gas-phase dissociation Ir(acac)(CO)⁻ → Ir(CO) + acac⁻, acac: acetylacetonato / ωB97M-V//ωB97X-D3(BJ) (remark: not checked against measurements) / dissociation energy D_0: 2.37 eV
the gas-phase dissociation Sb(CF3)Cl2⁻ → SbCl2⁻ + CF3 / ωB97M-V//ωB97X-D3(BJ) (remark: not checked against measurements; a ground state's spin is unsure) / dissociation energy D_0: 2.42 eV